DFT results

Crystal  Case  Theory  Remark  Initial-state zinc 1s core-electron binding energy minus its mean value in the film without defects [eV]  Initial-state Zn 1s core-level binding energy shift relative to the same atom in the defect-free structure [eV]
amorphous InGaZnO4 with a low mass density of 4.75 g cm⁻³  Zn atom (bonded to 4 O; 3.51 Å from the defect) at interstitial H (charge -1; as H on metal; nearest metals Ga at 1.6 Å, In at 2.3 Å, Zn at 2.7 Å, Ga at 3.0 Å and Ga at 3.0 Å)  r²SCAN  not checked against measurements; a learned potential made the glass; usually not the lowest form at this charge; includes a lasting rearrangement of the glass; without the cell's charged background, about 0.2 eV higher per unit of positive charge; with the core hole its sign may differ  -0.45  -0.31